Simulation summary

The neutral Pd_Ge defect in platinum palladium indium germanide PtPd₄InGe (P4/mmm, No. 123) (28-atom cell) was studied in PBEsol+DMFT, where its highest long-lived on-site d-electron moment in the paramagnetic (PM) phase equals 0.101 μ_B and its highest instantaneous on-site magnetic moment of the d electrons equals 0.725 μ_B.
A free-standing 2D crystal of palladium vanadium sulfide Pd₃V₂S₈ (P-3m1, No. 164) (1 layer) was studied in PET-MAD-S 1.6+D3(BJ) (machine-learned potential), where its E_form equals -0.54 eV/atom.
Cl₂Se₂Th (C2/m, No. 12) was studied in r2SCAN+rVV10 (remark: doubtful), where its hole eff. mass (directional harmonic avg.) equals 1.171 m0.
The Ag_Fe defect (13-fold site) in intermetallic Fe₅Al₈ (I-43m, No. 217) (1 in 10) was studied in DFT (LDA), where its density of states within about 0.4 eV of the Fermi energy equals 0.594 states/eV per atom, its spin polarisation near the Fermi level equals -45.10 %, its cell spin magnetic moment equals 11.67 μ_B and its highest spin moment of any atom equals 1.746 μ_B.
Within DFT (r2SCAN), the (001) surface of N₂OZr₆ (Pnnm, No. 58) (4.9 Å film) is found to have a density of states within about 0.2 eV of the Fermi energy of 0.608 states/eV per atom.
The (10-11) surface of Mg3Au2Ag2 (R-3m) (11.7 Å film) was studied in r2SCAN+SOC (remark: doubtful: it includes the strain energy of another functional's geometry), where its surface formation energy equals 1.15 J/m^2.
Within PBEsol+DMFT, the manganese cobalt lead antimonide Mn₄Co₈PbSb₃ (Pm-3m, No. 221) is found to have a highest long-lived on-site d-electron moment in the paramagnetic (PM) phase of 3.624 μ_B and a highest instantaneous on-site magnetic moment of the d electrons of 3.757 μ_B.
Within M11, Au₂Cl₅K₈Te (Cmmm, No. 65) (far pair) (remark: doubtful) is found to have a computed widest gap in the density of states around EF of 5.163 eV and a computed occupied-unoccupied gap of 5.163 eV.